Simulation summary

YGe₃ (010) on a NaCl (100) substrate, fit 2
functional: r2SCAN+rVV10 with HSE06 band edges
remark: this method failed a lab check: a barrier's change between two metals on one substrate
Schottky barrier height for electrons: 0.509 eV
Schottky barrier height for holes: 6.18 eV